Simulation summary

Q: What does DFT-HSE06 give for the Mg-Cu pair (Mg_Al–Cu_i) in sapphire (Al2O3) (charge -1, spin 1/2, about C3 symmetry, nucleus: O with 3 Al at 1.79 to 1.88 Å and 1 Cu at 2.14 Å, 2.38 Å from the atom with the most spin, mean of 3 alike) (remark: this charge is never the stable one)?
A: The ¹⁷O Fermi contact term is -174 MHz, the ¹⁷O dipolar hyperfine coupling T (A∥ = a_iso + 2T) is -15.2 MHz, the ∫(ρ↑ − ρ↓) dV over the atom's Voronoi cell is 0.107 electrons, the site-projected net spin of s character (PAW sphere) is 0.018 electrons and the local p-channel spin population (PAW-sphere projection) is 0.070 electrons.

Task: estimate the DD-PBE0 on HSE06 geometries result for Ru at the Zr position (Ru_Zr) in m-ZrO2 (charge -3, spin 1/2, about C1 symmetry, nucleus: O with 1 Ru at 2.06 Å and 3 Zr at 2.10 to 2.22 Å, 2.06 Å from the atom with the most spin) (remark: this charge is never the stable one).
Answer: ¹⁷O Fermi contact term -9.49 MHz, ¹⁷O dipolar hyperfine coupling T (A∥ = a_iso + 2T) -6.56 MHz, C_Q(¹⁷O) -2.43 MHz and ∫(ρ↑ − ρ↓) dV over the atom's Voronoi cell 0.038 electrons